DFT results

When Ca2Rh3As (#166) is calculated with r2SCAN+rVV10, the crystal density is 7.42 g/cm^3, the energy relative to competing phases is -15 meV atom⁻¹, the cohesive energy of the solid is 4.89 eV per atom and the electronic density of states at the Fermi level N(E_F) is 0.48 per eV per atom.

We ran r2SCAN on Mo3S4 (P-1) and found that its crystal density is 6.07 g/cm^3, its energy relative to competing phases is 80 meV atom⁻¹, its cohesive energy of the solid is 4.86 eV per atom and its electronic density of states at the Fermi level N(E_F) is 0.36 per eV per atom. Experiment gives Mo3S4 (R-3) a density of 5.2 g/cm³ (X-ray density from lattice parameters).

We ran r2SCAN on La3Au4Si4 (#115) and found that its crystal density is 9.19 g/cm^3, its energy relative to competing phases is 7 meV atom⁻¹, its cohesive energy of the solid is 4.85 eV per atom and its electronic density of states at the Fermi level N(E_F) is 0.40 per eV per atom.

We ran r2SCAN with independent particles and HSE06's gap, at long wavelengths on CsLiCd3O4 (#8) (gap: HSE06, wavelength: 450, thickness: 500) and found that its zero-frequency IPA refractive index n(0) is 2.06 and its zero-frequency birefringence at the independent-particle level is 0.029.

We ran r2SCAN+rVV10 on K4BaAs2 (#62) and found that its crystal density is 2.87 g/cm^3 and its cohesive energy of the solid is 2.41 eV per atom.

We ran HSE06 on BaMg2P2 (Pnma) and found that its computed minimum direct band gap is 1.88 eV.

When Rb2NiPdF6 (I4/mmm) is calculated with r2SCAN linear response, Monte Carlo, the AFM transition temperature T_N from linear-response J_ij is 35 K.

When K2Li4Te3 (#139) is calculated with r2SCAN, the V/N is 27.7 Å^3/atom.

We ran r2SCAN+D4 on NbBr5 (C2/m) and found that its magnetic moment per atom is 0.00 μ_B/atom.

When rocksalt indium nitride is calculated with r2SCAN, the crystal density is 8.48 g/cm^3, the energy relative to competing phases is 169 meV atom⁻¹ and the cohesive energy of the solid is 3.52 eV per atom. When InN (wurtzite, P63mc) is measured, the density is 6.88 g/cm³ (300 K) and the cohesive energy is 175 kcal/mol.

When AgCdO2 (#12) is calculated with HSE06, the computed minimum direct band gap is 0.97 eV.

We ran r2SCAN on CaEu2H4Br2 (#139) and found that its maximum local magnetic moment is 6.70 μB, its saturation magnetic polarisation J_s is 0.98 T and its ferromagnetic stabilization energy relative to the lowest competing magnetic order is 1 meV per magnetic atom.

When Ag2Au4S3 (Pnn2) is calculated with HSE06, the computed minimum direct band gap is 1.72 eV.

When L21 Cu2TiIn is calculated with r2SCAN, the ΔH_f is -0.16 eV per atom.

We ran r2SCAN+rVV10 on AcCuCl4 (P4/nbm) and found that its V/N is 25.0 Å^3/atom.

We ran HSE06 on Bi(HSeO3)(SeO3) (#36) and found that its computed bandgap is 5.12 eV.

We ran r2SCAN on Y2Mn3RuGe4 (#115) and found that its crystal density is 6.88 g/cm^3, its energy relative to competing phases is -8 meV atom⁻¹, its cohesive energy of the solid is 4.61 eV per atom and its electronic density of states at the Fermi level N(E_F) is 0.31 per eV per atom.

We ran HSE06 on BeB2O4 (#144) and found that its magnetic moment per atom is 0.00 μ_B/atom.

We ran r2SCAN on SrCdPF (#129) and found that its magnetic moment per atom is 0.00 μ_B/atom.

We ran r2SCAN+U on Li4Ni3Fe4O11 (#107) and found that its V/N is 8.8 Å^3/atom.

When CaCuGe (#194) is calculated with r2SCAN, the compression modulus is 61 GPa.

We ran r2SCAN on BaEu2PdO5 (#127) and found that its maximum local magnetic moment is 6.01 μB.

We ran HSE06 on beta-magnesium arsenide (#164) and found that its computed minimum direct band gap is 1.74 eV. Experiment gives Mg3As2 (cubic, Ia-3) a band gap of 2.6 eV.

We ran r2SCAN on Ba2TaO3N (#107) and found that its crystal density is 7.50 g/cm^3, its energy relative to competing phases is 82 meV atom⁻¹ and its cohesive energy of the solid is 6.29 eV per atom.

When HgIn2O4 (#227) is calculated with r2SCAN+rVV10, the magnetic moment per atom is 0.00 μ_B/atom.

We ran r2SCAN on LuVO3 (#62) and found that its V/N is 10.9 Å^3/atom.

When Bi2ONF (#62) is calculated with HSE06, the computed bandgap is 1.77 eV.

We ran r2SCAN+rVV10 on CuNbCl6 (#146) and found that its ΔH_f is -1.34 eV per atom.

When FeGaO2F2 (#109) is calculated with r2SCAN+U, the computed minimum direct band gap is 2.72 eV.

When AcMnSi (#194) is calculated with r2SCAN, the maximum local magnetic moment is 3.85 μB, the saturation magnetic polarisation J_s is 0.00 T, the magnitude of the spin polarisation P at the Fermi energy is 0.0 % and the ferromagnetic stabilization energy relative to the lowest competing magnetic order is -71 meV per magnetic atom.

When vanadium monoxide (VO) (#221) (ISPIN = 1) is calculated with PBE, the G is 152 GPa and the Young's modulus is 381 GPa.

When Li12Zn5Al3 (#160) is calculated with PBE, the ΔH_f is -0.19 eV per atom.